Simulation summary

Compound	Symmetry	Theory	Result
As4 Pd2 Sr3	C2/m	r2SCAN	per-atom electron population of the occupied Pd(4d) states 9.4; mean energy of the filled palladium 4d states measured from the Fermi level -2.92 eV; per-atom electron population of the occupied As(4s) states 1.7; mean energy of the filled arsenic 4s states measured from the Fermi level -11.01 eV; per-atom electron population of the occupied As(4p) states 4.0; mean energy of the filled arsenic 4p states measured from the Fermi level -3.00 eV
Li2 Ni1 Si3	P6$_3$/mmc	r2SCAN	per-atom electron population of the occupied Ni(3d) states 8.9; mean energy of the filled nickel 3d states measured from the Fermi level -2.92 eV; per-atom electron population of the occupied Si(3p) states 3.2; mean energy of the filled silicon 3p states measured from the Fermi level -4.36 eV
C$_{12}$H$_8$Ag$_2$N$_4$	C2/c	r2SCAN+rVV10	per-atom electron population of the occupied Ag(4d) states 9.7; centre of gravity of the occupied Ag 4d states with respect to the top of the valence band -3.05 eV; per-atom electron population of the occupied C(2p) states 2.7; centre of gravity of the occupied C 2p states with respect to the top of the valence band -5.55 eV; per-atom electron population of the occupied N(2p) states 3.7; centre of gravity of the occupied N 2p states with respect to the top of the valence band -5.08 eV
Eu1 O8 P2 V1	C2/m	r2SCAN+U	per-atom electron population of the occupied Eu(5d) states 0.9; mean energy of the filled europium 5d states measured from the Fermi level -5.04 eV; per-atom electron population of the occupied Eu(4f) states 6.6; mean energy of the filled europium 4f states measured from the Fermi level -0.70 eV; per-atom electron population of the occupied V(3d) states 3.0; mean energy of the filled vanadium 3d states measured from the Fermi level -3.32 eV
Ba3PbBr4F4	P4mm	r2SCAN+rVV10	per-atom electron population of the occupied Br(4p) states 5.7; centre of gravity of the occupied Br 4p states with respect to the top of the valence band -0.80 eV; per-atom electron population of the occupied F(2p) states 5.8; centre of gravity of the occupied F 2p states with respect to the top of the valence band -2.88 eV
Ir1 Ni2 Pt3	Cmmm	r2SCAN	per-atom electron population of the occupied Ni(3d) states 8.7; mean energy of the filled nickel 3d states measured from the Fermi level -1.98 eV; per-atom electron population of the occupied Ir(5d) states 7.9; mean energy of the filled iridium 5d states measured from the Fermi level -3.36 eV; per-atom electron population of the occupied Pt(5d) states 8.9; mean energy of the filled platinum 5d states measured from the Fermi level -3.95 eV
In1 Rh2 Ta1	P4/mmm	r2SCAN	per-atom electron population of the occupied In(5p) states 2.2; mean energy of the filled indium 5p states measured from the Fermi level -4.10 eV
Ba1 Ga1 Ge1 Ir2	I4mm	r2SCAN	per-atom electron population of the occupied Ba(5p) states 5.9; mean energy of the filled barium 5p states measured from the Fermi level -13.25 eV; per-atom electron population of the occupied Ir(5d) states 8.2; mean energy of the filled iridium 5d states measured from the Fermi level -2.66 eV; per-atom electron population of the occupied Ga(4s) states 1.4; mean energy of the filled gallium 4s states measured from the Fermi level -6.64 eV